Computed values

compound; case; functional; remark; binding energy (positive if bound) relative to 2 separate atoms of interstitial H 5.8 Å into the Al0.25Ga0.75N (Fermi level at mid-gap of Al0.25Ga0.75N) [eV]; binding energy (positive if bound) relative to 2 separate atoms of interstitial H 5.8 Å into the Al0.25Ga0.75N (Fermi level at the CBM of Al0.25Ga0.75N) [eV]
a Ga vacancy with added 2 H near the interface of Si3N4 on the polar faces of Al0.25Ga0.75N; 3.2 Å into the Al0.25Ga0.75N from interface 1, the metal face, (0001), of Al0.25Ga0.75N against Si3N4; HSE; "one site in one model; not checked against measurements"; 5.41; 4.12